LaTa7O19 (0001) surface (space group P-6c2), top layer half a plane of O, then O, from the bulk band edges
functional: DFT (r2SCAN)
ionization energy: 9.30 eV

HfTiO4 (010) surface (space group P2/c), top layer 2 O, then Hf, from the bulk band edges
functional: hybrid DFT (HSE06)
ionization energy: 9.09 eV

MgBeTe2 (110) surface (space group I-42d), top layer Te, then MgBe, from the bulk band edges
functional: hybrid DFT (HSE06)
ionization energy: 5.92 eV

Tl4SrMn3F12 (space group Im-3m), (100) surface, ending in F over Tl4F2, from the bulk band edges
functional: r²SCAN+U
ionization energy: 4.79 eV

Cu2ZnSiTe2S2 (space group C2), (001) surface, ending in half a plane of Zn over Te, from the bulk band edges
functional: DFT (r2SCAN)
ionization energy: 5.05 eV

FeNbF6 (-111) surface (space group P-1), top layer F, then 2 F, from the bulk band edges
functional: hybrid DFT (HSE06)
ionization energy: 6.25 eV

CuIn2PSe2 (116) surface (space group I-4m2), top layer Se, then CuIn2P, from the bulk band edges
functional: hybrid DFT (HSE06)
ionization energy: 5.42 eV

BaLaAgSe3 (space group Cmcm), (001) surface, ending in half a plane of BaAgSe over Se, from the bulk band edges
functional: r²SCAN+rVV10
ionization energy: 4.94 eV

C18H36La2O18S6 (1-11) surface (space group P-1), top layer HO (out of CH3O2S), then 2 H, C, CH, O, HOS, CO, CH2OS (out of CH3O2S) and H, from the bulk band edges
functional: hybrid DFT (HSE06)
ionization energy: 6.37 eV

RbCaBr3 (001) surface (space group Pnma), top layer 2 Br, then Br, from the bulk band edges
functional: r²SCAN+rVV10
ionization energy: 7.41 eV

BaRuO4F (001) surface (space group P-1), top layer 2 O, then Ru, from the bulk band edges
functional: DFT (r2SCAN)
ionization energy: 5.26 eV

Hf2N2S (10-10) surface (space group P-3m1), top layer half a plane of S, then HfN, from the bulk band edges
functional: hybrid DFT (HSE06)
ionization energy: 6.17 eV

Ag2PdF4 (space group I4/mmm), (101) surface, ending in AgF2 over Pd, from the bulk band edges
functional: hybrid DFT (HSE06)
ionization energy: 7.45 eV

Ba5Se4S (105) surface (space group Immm), top layer Ba5Se4S, then Ba5Se4S, from the bulk band edges
functional: hybrid DFT (HSE06)
ionization energy: 4.90 eV

Sr2NiMoO6 (space group I4/m), (100) surface, ending in O over O, from the bulk band edges
functional: r²SCAN+U
ionization energy: 6.32 eV

Ca2Si5N8 (110) surface (space group Cc), top layer SiN (out of SiN2), then N, from the bulk band edges
functional: DFT (r2SCAN)
ionization energy: 5.49 eV